Computed values

[transition-state theory on optB88-vdW//r2SCAN+rVV10] amorphous SiO2 surface with an OH density of 4.1 nm⁻², reaction O-H* + Ru(C6H6)(chd) → O-Ru(C6H6)(chd·H)* (Ru(C6H6)(chd) = (benzene)(1,3-cyclohexadiene)ruthenium) at a full inhibitor layer of acetic acid (bound by AcOH + OH* → C2H3O2* + H2O; 3.4 per nm²), less one molecule per cell,, 1.45 nm² cell, gas at 10 Pa (remark: not checked against measurements; a spectator ligand has slipped on or left its metal; an unconfirmed saddle; one patch of a glass that a learned potential made; the slab has a lower form; with estimated vibrations): Arrhenius activation energy for reaction from the adsorbed state (250 °C) = 1.34 eV, log10 of the rate constant from the adsorbed state in s⁻¹ at 250 °C = -0.4, base-10 logarithm of the reverse rate coefficient in s⁻¹ at 250 °C = 8.7, log10 of the forward rate per site in s⁻¹ at 250 °C, ignoring the reverse reaction = -6.3
[transition-state theory on r2SCAN+rVV10] clean ruthenium (0001) surface, reaction RuCp2 → C10H9Ru* + H* (by C-H scission; RuCp2 = bis(cyclopentadienyl)ruthenium) at a full inhibitor layer of trimethoxy(propyl)silane (bound by Si(nPr)(OMe)3 → SiC6H15O3* + ½ H2; 1.9 per nm²), less one molecule per cell,, 1.57 nm² cell, gas at 10 Pa (remark: not checked against measurements; from a constrained structure, not a true saddle; the top may be a constrained point on the way into the layer; with estimated vibrations): Arrhenius activation energy for reaction from the adsorbed state (250 °C) = 0.54 eV, log10 of the attempt frequency for reaction from the adsorbed state in s⁻¹ at 250 °C = 12.1, log10 of the rate constant from the adsorbed state in s⁻¹ at 250 °C = 6.9, base-10 logarithm of the reverse rate coefficient in s⁻¹ at 250 °C = -4.2, log10 of the reactive sticking probability at 250 °C = -0.6
[transition-state theory on r2SCAN+rVV10] clean tungsten (110) surface, reaction MoCl5 → MoCl4* + Cl* at a full inhibitor layer of 1-hexene (bound by BuCHCH2 → C6H11* + ½ H2; 3.4 per nm²), less one molecule per cell,, 1.48 nm² cell, gas at 10 Pa (remark: not checked against measurements; an unconfirmed saddle; the inhibitors move aside, over an unknown barrier; with estimated vibrations): Arrhenius activation energy for reaction from the adsorbed state (400 °C) = 0.15 eV, log10 of the attempt frequency for reaction from the adsorbed state in s⁻¹ at 400 °C = 13.2, log10 of the rate constant from the adsorbed state in s⁻¹ at 400 °C = 12.1, base-10 logarithm of the reverse rate coefficient in s⁻¹ at 400 °C = 11.3, log10 of the forward rate per site in s⁻¹ at 400 °C, ignoring the reverse reaction = 4.1
[transition-state theory on rev-vdW-DF2//r2SCAN+rVV10] clean molybdenum (110) surface, reaction MoO2Cl2 → MoOCl2* + O* at a full inhibitor layer of acetylacetone (enol) (bound by Hacac → C5H7O2* + ½ H2; 3.3 per nm²), 1.54 nm² cell, gas at 10 Pa (remark: not checked against measurements; from a constrained structure, not a true saddle; the adsorbed precursor is ionized, so this holds only at about one per cell; the inhibitors move aside, over an unknown barrier; the top may be a constrained point on the way into the layer; with estimated vibrations): Arrhenius activation energy for reaction from the adsorbed state (400 °C) = 0.79 eV, log10 of the rate constant from the adsorbed state in s⁻¹ at 400 °C = 5.9, log10 of the forward rate per site in s⁻¹ at 400 °C, ignoring the reverse reaction = -2.5
[transition-state theory on HSE06-D3(BJ)//r2SCAN+rVV10] a-Si3N4 with an areal density of 4.3 per nm² for NH2 and 4.3 per nm² for NH, reaction Ge2H6 → Ge2H5* + H* (with the H going to the surface's N, opening one of the surface's Si-N bonds), 1.16 nm² cell, gas at 10 Pa (remark: r2SCAN+rVV10 missed its lab check on sticking probabilities; its edge-sharing tetrahedra may be unusually reactive; one patch of a glass that a learned potential made; the slab has a lower form; with estimated vibrations): Arrhenius activation energy for reaction from the adsorbed state (250 °C) = 0.74 eV, log10 of the rate constant from the adsorbed state in s⁻¹ at 250 °C = 5.7, base-10 logarithm of the reverse rate coefficient in s⁻¹ at 250 °C = 9.4, log10 of the forward rate per site in s⁻¹ at 250 °C, ignoring the reverse reaction = -0.7
[transition-state theory on ωB97M-V//r2SCAN+rVV10] amorphous Al2O3 surface with an OH density of 7.2 nm⁻², reaction OH* + PhSH → SPh* + H2O (PhSH = benzenethiol), 1.11 nm² cell, gas at 10 Pa (remark: r2SCAN+rVV10 missed its lab check on sticking probabilities; a lower path may exist; one patch of a glass that a learned potential made; the slab has a lower form): Arrhenius activation energy for reaction from the adsorbed state (250 °C) = 0.86 eV, log10 of the rate constant from the adsorbed state in s⁻¹ at 250 °C = 2.9, base-10 logarithm of the reverse rate coefficient in s⁻¹ at 250 °C = 10.5, log10 of the reactive sticking probability at 250 °C = -4.9
[transition-state theory on ωB97M-V//r2SCAN+rVV10] amorphous HfO2 surface with an OH density of 6.7 nm⁻², reaction Hf(NEtMe)4 → HfC12H32N4(H)* (in which the surface's O-H bond parts, with what it took from the surface in brackets; Hf(NEtMe)4 = tetrakis(ethylmethylamido)hafnium) at a full inhibitor layer of bis(dimethylamino)dimethylsilane (bound by SiMe2(NMe2)2 + H* → SiC4H12N* + C2H7N; 1.7 per nm²), 1.19 nm² cell, gas at 10 Pa (remark: not checked against measurements; one patch of a glass that a learned potential made; with estimated vibrations): Arrhenius activation energy for reaction from the adsorbed state (250 °C) = 0.48 eV, log10 of the rate constant from the adsorbed state in s⁻¹ at 250 °C = 6.8, log10 of the forward rate per site in s⁻¹ at 250 °C, ignoring the reverse reaction = 0.6
[transition-state theory on optB88-vdW//r2SCAN+rVV10] bare TiN(100), reaction W(CO)6 → W(CO)5* + CO*, 1.16 nm² cell, gas at 10 Pa (remark: r2SCAN+rVV10 missed its lab check on sticking probabilities): Arrhenius activation energy for reaction from the adsorbed state (250 °C) = 0.51 eV, log10 of the rate constant from the adsorbed state in s⁻¹ at 250 °C = 8.8, base-10 logarithm of the reverse rate coefficient in s⁻¹ at 250 °C = 7.7, log10 of the forward rate per site in s⁻¹ at 250 °C, ignoring the reverse reaction = 4.1